Pt₂Si₃ in P6₃/mmc, hexagonal, +1% biaxial strain parallel to (101̄0) by SevenNet-l3i5 (machine-learned potential) → elastic strain energy 0.620 meV atom⁻¹, average in-plane stress (σ_xx + σ_yy)/2 (tensile > 0) 0.684 GPa
Cu₇Ti in P6̄m2, hexagonal by r²SCAN → volume 12.1 Å^3/atom
A15 AuV₃, +1.5% biaxial strain parallel to (111) by MS-PBEl → computed bandgap 0.00 eV; vs observed: unstrained AuV3 (A15, Pm-3n): band gap 0 eV (a metal, no gap)
ZrS₂ in P6₃mc, hexagonal by rVV10 → elastic modulus C33 39.89 GPa, elastic modulus C44 6.18 GPa, Poisson's ratio (Voigt–Reuss–Hill average) 0.271
WCo3Si4 in R3 by MS-PBEl → volume 11.8 Å^3/atom
Sn₅SSe₃Te in R3m, rhombohedral, P = 1 GPa by GGA-PBEsol → volume 26.2 Å^3/atom
SnAuSb in P2₁3, cubic by PET-MAD-S 1.6 (machine-learned potential) → longitudinal wave speed c_L in a polycrystal 3.520 km/s, polycrystalline transverse sound velocity 1.634 km/s, Debye temperature from elastic wave velocities 187.5 K
CdSiF₆ in R3̄, rhombohedral by HSE → computed lowest direct band-gap energy E_dir 7.694 eV